Simulation summary

In$_2$Mn$_7$O$_6$ (C2/m, monoclinic) by r2SCAN -> average In-site bond length (10 nearest neighbors) 3.021 Å